First-principles data

DFT (r2SCAN) run on hexagonal WC [P6̄m2] finished: g(EF) = 0.14 per eV per atom